Computed values

[rev-vdW-DF2 on r2SCAN+rVV10 geometries] one Sc atom on free-standing graphene with a four-atom hole (one C and its three neighbours) whose 6 rim atoms each carry one H (remark: the same calculation in r2SCAN+rVV10 missed its lab check): adsorption energy at the most stable site, relative to the isolated atom (positive = bound) = 3.17 eV, relative energy of the permeation transition state (reference: isolated atom) = -2.97 eV, relative energy of the deepest site (zero: adatom on pristine sheet) = -1.63 eV, ΔETS for passing through the sheet (ref. adatom on pristine sheet) = -1.42 eV
[DFT-r2SCAN] carbon interstitial impurity at the (011) twin interface in MnP-type NiSi, solute concentration at the boundary of 1 atom/0.66 nm² (remark: not checked against measurements): change in ideal work of separation per segregant atom, Rice-Wang thermodynamic model, segregant at its most favourable site on either fracture surface (negative if embrittling) = -1.18 eV, ΔW_sep per unit area with the solute on its preferred fracture surface, at the most stable site = -0.28 J m⁻², energy to transfer the solute from an interstitial site in bulk NiSi to its most stable site on either fracture surface = -1.84 eV
[ωB97M-V without VV10//ωB97X-D3(BJ)] gaseous AlCpCl2, name: dichloro(cyclopentadienyl)aluminium (remark: not checked against measurements): mean static electronic polarizability ⟨α⟩ = 14.7 Å3
[r2SCAN on r2SCAN+rVV10 geometries] pristine RuAl (110) facet, Br atom (in BrSi; bonded to Si) of reacted SiBr4 (split into BrSi (on Ru), 2 × Br (on Al and Ru) and Br (on Ru)), θ = 1.00 nm⁻² (remark: other products may be lower): ground-state Bader charge of Br = -0.66 e, Bader charge on core-ionised Br, counting the hole's positive charge = -0.04 e, extra electrons in the adsorbate's Bader volumes with the core hole relative to the ground state (overestimate of charge transfer) = 0.95
[ωB97M-V//ωB97X-D3(BJ)] AlHF⁻ + F dissociation channel of isolated AlHF₂⁻ (remark: not checked against measurements): E_diss at 0 K = 5.81 eV
[PBEsol + Boltzmann transport] ZrIr (Cmcm) (remark: the same calculation in r2SCAN missed its lab check): electron-phonon resistivity at 673 K along [100] = 19.1 μΩ-cm, phonon-limited electrical resistivity along b at 673 K = 97.1 μΩ-cm, phonon-limited electrical resistivity along c at 673 K = 35.6 μΩ-cm, orientationally averaged phonon-limited resistivity at 673 K = 33.0 μΩ-cm
[DFT-r2SCAN] an O vacancy near the interface of amorphous SiO2 on amorphous InGaZnO4 (model 2), 5.5 Å into the amorphous InGaZnO4 from interface 2, at a site bonded to 3 Ga + 1 In (remark: one site in one model; not converged with the cell's size; a lower structure may be missing; the same calculation in HSE06 missed its lab check): U_eff = E(q+1) + E(q−1) − 2E(q) at q = +1 = -0.90 eV
[r2SCAN ΔSCF on HSE06 geometries] atomistic model 4 of SiO₂ on the basal planes of 4H-SiC, C atom (bonded to 3 Si at 1.88 Å; 0.0 Å from the defect's centre; 0.4 Å into the amorphous SiO2 from the interface at the Si face (0001) of 4H-SiC) at a C dangling bond (backed by three Si, a C adatom on the hollow site) (charge -1; 0.4 Å into the amorphous SiO2 from the interface at the Si face (0001) of 4H-SiC) in a stack (remark: atoms' shifts narrowly missed their lab check; one small model of the interface): C 1s core-level shift relative to the same atom in the defect-free structure = -1.94 eV
[HSE06 on r2SCAN geometries] InGaZnO4 (R3m) with Nb on 25% of the In sites (3.1×10²¹ cm⁻³), crystal with Ga and Zn in separate layers, periodic array of neutral dopants, at the undoped r2SCAN lattice, site symmetry 3m, no spin-orbit coupling (remark: not checked against measurements; another form is close in energy, and other methods may prefer it; its carriers are neither clearly free nor bound; the conduction band edge is ill-defined): shift of the lowest majority-spin component of the split CBM relative to the undoped CBM = -0.179 eV, spectral weight of the lowest CBM-derived majority-spin level = 45 %, dopant-induced energy shift of the second-lowest level arising from conduction-band-edge splitting in the majority-spin channel = 0.282 eV, spectral weight of the second-lowest level into which the conduction band edge splits (majority spin) = 50 %
[r2SCAN+rVV10] Pt(MeCp)Me3 adsorbed on fluorinated wurtzite ZnO(10-10), with 11.9 F per nm², intact molecule, surface coverage 0.75 nm^-2 (remark: the surface is metastable, as it has a lower form; a bond of the surface opens): shortest Pt(adsorbate)-Zn(surface) bond length = 2.62 Å, largest change in Pt–C bond distance upon adsorption = 0.032 Å, largest C-C bond length change upon adsorption = 0.023 Å
[harmonic transition-state theory on r2SCAN+rVV10//rev-vdW-DF2] the reaction CH3CH(CH3)NCCHNC(CH3)CH3* → CH3CH(CH3)NCCH* + CH3C(CH3)N* on Co/Si-terminated CoSi(100) (remark: the same calculation in rev-vdW-DF2 missed its lab check on barriers; the barrier may be too low, as DFT didn't follow the whole path; the slab's lower magnetic state isn't used): log10(kf/s⁻¹) at 200 °C = -1.5, log10(kf/s⁻¹) at 300 °C = 1.1, log10(kf/s⁻¹) at 400 °C = 3.0, base-10 logarithm of the per-site reverse rate constant in s⁻¹ at 300 °C and unit coverages = -2.1, reactive sticking coefficient at 300 °C (log10) = 0.0
[r2SCAN+rVV10 on rev-vdW-DF2 geometries] single Sr atom on free-standing monolayer 1H-TaS₂ with a single Ta vacancy (remark: this method missed its lab check; noisy, as this method makes the sheet falsely magnetic): adsorption energy at the most stable site, relative to the isolated atom (positive = bound) = 5.94 eV, relative energy of the deepest site (zero: adatom on pristine sheet) = -0.94 eV
[DFT-r2SCAN] Rh (Fm-3m), in tension along [210], other stresses relaxed: transverse strain ε_[001] under an applied tensile strain of 1% = -0.4 %, transverse strain ε_[001] under an applied tensile strain of 2.5% = -0.9 %, transverse strain ε_[001] under an applied tensile strain of 5% = -1.8 %, transverse strain ε_[001] under an applied tensile strain of 7.5% = -2.8 %, transverse strain ε_[001] under an applied tensile strain of 8.8% = -3.5 %, transverse strain ε_[001] under an applied tensile strain of 10% = -4.2 %
[r2SCAN molecular dynamics] bare Si(111), with adatoms and rest atoms (2×2), recoil ejection of Si from the surface, kick along the outward normal to the Si atom, which has 3 Si-Si bonds to the surface and lies 0.70 Å below the highest atom, 1.54 nm² cell at 0 K, one trajectory after a recoil of 7.681 eV: net upward shift of the silicon atom 7.55 fs into the trajectory = 0.54 Å, net upward shift of the silicon atom 16 fs into the trajectory = 1.07 Å, net upward shift of the silicon atom 24.59 fs into the trajectory = 1.51 Å, net upward shift of the silicon atom 38.27 fs into the trajectory = 2.03 Å, net upward shift of the silicon atom 57.26 fs into the trajectory = 2.56 Å, net upward shift of the silicon atom 80.94 fs into the trajectory = 3.05 Å
[ωB97M-V//ωB97X-D3(BJ)] gaseous Mo(Me-amd)2, name: bis(N,N'-dimethylacetamidinato)molybdenum: weight of Mo-centered 4d orbitals in the vertical-ionization hole orbital = 59 %, weight of N-centered 2p orbitals in the vertical-ionization hole orbital = 36 %, rms radius of the hole orbital for vertical ionization = 1.9 Å
[ωB97M-V without VV10//ωB97X-D3(BJ)] gaseous Ir(C5Me5)(C2H4)2, name: bis(ethylene)(pentamethylcyclopentadienyl)iridium: dipole moment = 2.78 D